DFT results

Q: What does CCSD(T)//ωB97X-D3(BJ) give for gaseous RuI3 (name: ruthenium triiodide) (remark: not checked against measurements; a ground state's spin is unsure)?
A: The AIE is 8.41 eV.

Q: What does ωB97M-V//ωB97X-D3(BJ) give for gaseous GeOCl2 (name: dichlorooxogermanium) (remark: not checked against measurements)?
A: The AIE is 10.30 eV, the vertical electron affinity EA_v is 1.03 eV, the EA (adiabatic) is 2.60 eV and the anion vertical detachment energy is 3.81 eV.

Q: What does ωB97M-V//ωB97X-D3(BJ) give for gaseous HOSO3 (remark: not checked against measurements)?
A: The AIE is 11.80 eV.

Q: What does r²SCAN-D4//ωB97X-D3(BJ) give for gaseous InMe(OMe)2 (name: dimethoxo(methyl)indium) (remark: not checked against measurements)?
A: The AIE is 8.26 eV, the EA (adiabatic) is 1.10 eV and the anion vertical detachment energy is 1.86 eV.

Task: estimate the B2GP-PLYP-D3(BJ)//ωB97X-D3(BJ) result for gaseous VO (name: vanadium monoxide) (remark: this method's mean absolute error is over its lab check's limit).
Answer: AIE 7.22 eV

Task: estimate the B2GP-PLYP-D3(BJ)//ωB97X-D3(BJ) result for gaseous FeF2(CO)3 (name: tricarbonyldifluoroiron) (remark: not checked against measurements; a ground state's spin is unsure).
Answer: AIE 8.76 eV

Task: estimate the r²SCAN-D4//ωB97X-D3(BJ) result for gaseous CrO (name: chromium monoxide).
Answer: AIE 8.42 eV

Q: What does r²SCAN-D4//ωB97X-D3(BJ) give for gaseous EtCOMe (name: 2-butanone)?
A: The AIE is 9.08 eV.